DFT results

1. Ca2Pd3Si5 (space group Ibam): r2SCAN meta-GGA Ca 3d projected DOS at the Fermi level (states/eV per Ca atom) 0.26, Pd 4d projected DOS at the Fermi level (states/eV per Pd atom) 0.16, Si 3p projected DOS at the Fermi level (states/eV per Si atom) 0.31